Simulation summary

compound & symmetry & system & theory & result \\
\hline
tetragonal MgTe$_2$Zn(101) surface & I$\bar{4}$2d, no. 122 & terminated by a half layer of Te, with Mg beneath & r2SCAN+rVV10 & filled surface-state position with respect to the VB maximum 0.11 eV; isotropic surface stress f (tensile positive) 0.1 N/m \\
tetragonal Cr$_2$O$_6$Te(001) surface & P4$_2$/mnm, no. 136 & terminated by a half layer of TeO$_2$, with CrO$_2$ beneath & r2SCAN+U & filled surface-state position with respect to the VB maximum 0.34 eV; energy of the lowest unoccupied surface state below the CBM 0.61 eV; isotropic surface stress f (tensile positive) 0.9 N/m \\
NbBaF₇(010) slab & No. 11 & outermost layer F, subsurface F and BaNbF₃ & DFT-r2SCAN & filled surface-state position with respect to the VB maximum 0.26 eV; isotropic surface stress f (tensile positive) 0.8 N/m \\
wolframite-type MgMoO$_4$(110) surface & - & terminated by 2 O, with MgMo beneath & DFT-r2SCAN & filled surface-state position with respect to the VB maximum 0.62 eV; isotropic surface stress f (tensile positive) -0.6 N/m \\
orthorhombic C$_3$H$_6$MnN$_4$O$_4$(010) surface & Pca2$_1$, no. 29 & N-terminated, with N and N beneath & r2SCAN+rVV10 & filled surface-state position with respect to the VB maximum 0.19 eV; isotropic surface stress f (tensile positive) 0.3 N/m \\
Ca2YW2O8(AsO4) & I41/a & (116) surface, ending in O over O, O and O & DFT-r2SCAN & filled surface-state position with respect to the VB maximum 0.82 eV; isotropic surface stress f (tensile positive) 1.0 N/m \\
triclinic Gd$_2$O$_7$Si$_2$(01$\bar{1}$) surface & P$\bar{1}$, no. 2 & O-terminated, with O and GdO beneath & DFT-r2SCAN & filled surface-state position with respect to the VB maximum 0.38 eV; energy of the lowest unoccupied surface state below the CBM 0.45 eV; isotropic surface stress f (tensile positive) 1.0 N/m \\
monoclinic Lu$_2$O$_4$Zn(311) surface & C2/m, no. 12 & terminated by ZnO (out of ZnO$_4$), with 3 O (out of ZnO$_4$) and 2 Lu beneath & DFT-r2SCAN & filled surface-state position with respect to the VB maximum 0.22 eV; isotropic surface stress f (tensile positive) 1.2 N/m \\
SrBi2B4O10 & P-1 & (001) surface, ending in O over O and BiO & DFT-r2SCAN & filled surface-state position with respect to the VB maximum 0.19 eV; energy of the lowest unoccupied surface state below the CBM 0.32 eV; isotropic surface stress f (tensile positive) 0.9 N/m \\
orthorhombic AlInN$_2$(100) surface & Pna2$_1$, no. 33 & InN-terminated, with Al beneath & DFT-r2SCAN & filled surface-state position with respect to the VB maximum 0.46 eV; energy of the lowest unoccupied surface state below the CBM 0.22 eV; isotropic surface stress f (tensile positive) -1.3 N/m \\
BaTa2O6 & Pmma & (201) surface, ending in half a plane of O over TaO & DFT-r2SCAN & filled surface-state position with respect to the VB maximum 0.19 eV; isotropic surface stress f (tensile positive) 2.8 N/m \\
beta-K2SO4-type Ba$_2$O$_4$Si(101) surface & - & terminated by 2 O, with Ba beneath & DFT-r2SCAN & filled surface-state position with respect to the VB maximum 0.67 eV; energy of the lowest unoccupied surface state below the CBM 1.71 eV; isotropic surface stress f (tensile positive) 0.1 N/m \\